First-principles data

[DFT-PBEsol] TiVGe4 in F222, (110) surface, 8.5 Å film: magnetic moment per atom = 0.2 Bohr magnetons per atom
[WC+U] monoclinic Na4MnNiCl8 in P2/m, #10: magnetic moment per atom = 0.5 Bohr magnetons per atom
[DFT-PBEsol] (010)-oriented orthorhombic FeNiB2 surface in Amm2, #38, t_film = 4.3 Å: magnetic moment per atom = 0.3 Bohr magnetons per atom
[DFT-PBE] orthorhombic PdNi in Pmmn, #59: magnetic moment per atom = 0.5 Bohr magnetons per atom
[PW91] brezinaite (Cr3S4), (001) surface plane, t_film = 5.4 Å: magnetic moment per atom = 0.9 Bohr magnetons per atom
[DFT-PBEsol] Na2MnN2 in P-3m1, (11-20) surface, 8.9 Å film: magnetic moment per atom = 0.3 Bohr magnetons per atom
[r2SCAN+rVV10] (010)-oriented orthorhombic TiTaO4 surface in Cmmm, #65, t_film = 13.5 Å: magnetic moment per atom = 0.1 Bohr magnetons per atom
[rev-vdW-DF2] monoclinic CrPSe4 in C2/m, #12, 2D form, 2L (remark: doubtful: the k-mesh, or the interpolation on it, may be too coarse): magnetic moment per atom = 0.5 Bohr magnetons per atom
[DFT-PBEsol] (110)-oriented orthorhombic CoCu3 surface in Pmmm, #47, t_film = 6.1 Å: magnetic moment per atom = 0.4 Bohr magnetons per atom
[revPBE] (110)-oriented elpasolite Rb2NaCoF6 surface, t_film = 6.1 Å (remark: doubtful: the cell isn't fully relaxed): magnetic moment per atom = 0.4 Bohr magnetons per atom
[DFT-PBEsol] B2 FeRh in Pm-3m, (110) surface, 8.4 Å film: magnetic moment per atom = 2.1 Bohr magnetons per atom
[DFT-PBEsol] CoCu2 in C2/m, (100) surface, 12.2 Å film: magnetic moment per atom = 0.5 Bohr magnetons per atom
[DFT (LDA)] (111)-oriented cubic TiAg3 surface in Pm-3m, #221, t_film = 7.1 Å: magnetic moment per atom = 0.5 Bohr magnetons per atom
[revPBE] MgFeF4, slab cut parallel to the (100) plane, approximately 10 Å in thickness, {110}-oriented in the parent tetragonal frame, hydrogen in place of the outermost fluorine: magnetic moment per atom = 0.7 Bohr magnetons per atom
[DFT-r2SCAN] Zr2NbMn8Al in P3m1 (remark: doubtful): magnetic moment per atom = 0.6 Bohr magnetons per atom
[DFT-PBEsol] (11-20)-oriented hexagonal V2STe2 surface in P-6m2, #187, t_film = 7.5 Å: magnetic moment per atom = 0.1 Bohr magnetons per atom
[DFT-PBE] rhombohedral BiAsFeAlO6 in R3, #146: magnetic moment per atom = 0.5 Bohr magnetons per atom
[DFT-r2SCAN] trigonal TiCrSb2 in P-3m1, #164 (remark: doubtful): magnetic moment per atom = 0.5 Bohr magnetons per atom
[DFT-PBEsol] (110)-oriented tetragonal Fe2CoMn surface in P4/mmm, #123, t_film = 7.8 Å: magnetic moment per atom = 2.0 Bohr magnetons per atom
[DFT-PBEsol] (11-20)-oriented trigonal CoAl2 surface in P-3m1, #164, t_film = 6.9 Å: magnetic moment per atom = 0.3 Bohr magnetons per atom
[DFT-r2SCAN] rhombohedral MnNiTi2O6 in R3, #146 (remark: not the ground state): magnetic moment per atom = 0.7 Bohr magnetons per atom
[PBE+U] hübnerite (MnWO4), (001) surface plane, t_film = 10.0 Å: magnetic moment per atom = 0.8 Bohr magnetons per atom
[DFT-PBE] cubic CoFe in Pm-3m, #221: magnetic moment per atom = 2.2 Bohr magnetons per atom; vs measured: saturation moment per atom = 2.4 μB (nearly complete atomic order)
[DFT-PBEsol] orthorhombic CoNi2Cu in Pmm2, #25: magnetic moment per atom = 0.7 Bohr magnetons per atom